Simulation summary

B3LYP-D4/C-PCM predicts that Si nitride Si-N bond cleavage by OH⁻ (Si(NHSiH3)2(NH2)-NH2 cluster, aqueous phase) (3 further explicit waters, etchant at 1 mol/L, associative path) (remark: this method missed its lab check; ωB97M-V's Si-N barriers are far below those from measured etch rates) has a ΔG(lower → upper point) at T = 25 °C using the barrier-determining pair from ωB97M-V of 69.1 kJ/mol. B3LYP-D4/C-PCM predicts that Ge-H bond breaking on germanium with H2O as the attacking species (GeH(GeH3)2-H cluster, aq.) (1 further explicit water, in pure water, direct path with no adduct) (remark: this method missed its lab check; ωB97M-V's barriers for Ge and SiGe are far above those from measured etch rates) has a ΔG(lower → upper point) at T = 25 °C using the barrier-determining pair from ωB97M-V of 220.4 kJ/mol. B3LYP-D4/C-PCM gives the aqueous cleavage of the Si-Si bond of SiH2-Si on an edge of a ten-atom cage cut from silicon and capped with H, as on a (100) face (a cluster model of silicon) by HF (3 further explicit waters, etchant at 1 mol/L, direct path with no adduct) (remark: this method missed its lab check) a ΔG(lower → upper point) at T = 25 °C using the barrier-determining pair from ωB97M-V of 131.4 kJ/mol. B3LYP-D4/C-PCM gives aqueous H2O2 oxidation of the Si–H bond in the SiGe model cluster SiH(GeH3)F–H (3 further explicit waters, etchant at 1 mol/L, multistep oxidation) (remark: this method missed its lab check) a ΔG(lower → upper point) at T = 25 °C using the barrier-determining pair from ωB97M-V of 93.5 kJ/mol. B3LYP-D4/C-PCM gives Y–O bond cleavage in YF2(H2O)-OY(OH)2(H2O) (a cluster model of Y2O3) by F⁻ in aqueous solution (3 further explicit waters, etchant at 1 mol/L, a path on which the metal first binds the new group) (remark: this method missed its lab check; the metal has fewer neighbors than in many solids, so may react far more easily than its film; the metal may hold too few waters; ωB97M-V's barriers on metals are below measured ones; forms with a further bridge, which can be much lower, were left out) a ΔG(lower → upper point) at T = 25 °C using the barrier-determining pair from ωB97M-V of 41.3 kJ/mol. B3LYP-D4/C-PCM predicts that the cleavage of the Si–F bond in SiF3-F by aqueous NH3 (3 further explicit waters, etchant at 1 mol/L, associative path) (remark: this method missed its lab check) has a ΔG(lower → upper point) at T = 25 °C using the barrier-determining pair from ωB97M-V of 74.6 kJ/mol. B3LYP-D4/C-PCM predicts that the aqueous oxidation of the Si-H bond of Si(GeH3)2(SiH3)-H (a cluster model of SiGe) by H2O2 (3 further explicit waters, etchant at 1 mol/L, multistep oxidation) (remark: this method missed its lab check) has a ΔG(lower → upper point) at T = 25 °C using the barrier-determining pair from ωB97M-V of 136.5 kJ/mol. B3LYP-D4/C-PCM gives the reaction in which HCl cleaves the B–O bond of the borosilicate glass model fragment B(OH)2-OSi(OH)3 in an aqueous medium (3 further explicit waters, etchant at 1 mol/L, its parts already together, associative path) (remark: this method missed its lab check) a ΔG(lower → upper point) at T = 25 °C using the barrier-determining pair from ωB97M-V of 91.4 kJ/mol.